First-principles data

We ran r2SCAN+rVV10 on the reaction SiH4 → SiH3* + H* (dissociative adsorption) on clean (111) surface of Cu (0.88 nm² supercell) and found that its TS bond length of the Si–H bond that is cleaved is 1.89 Å and its lower bound on the imaginary frequency of the transition state is 441 1/cm.